Calculations on a C atom (in a molecule with no bond to the surface; bonded to 3 H and C; one of 2 alike) of intact adsorbed SiH3(NEt2) on α-cristobalite SiO2(101) with 4.9 single silanols per nm² (coverage 0.61 per nm²) with r2SCAN ΔSCF on r2SCAN+rVV10 geometries (remark: not checked against measurements) yield a core-level C 1s binding-energy shift (relative to C bonded to 3 H and C in gaseous SiH3(NEt2)) of -0.10 eV, an initial-state part of the C 1s shift (relative to C bonded to 3 H and C in gaseous SiH3(NEt2)) of 0.53 eV and a final-state (screening) part of the C 1s shift (relative to C bonded to 3 H and C in gaseous SiH3(NEt2)) of -0.63 eV.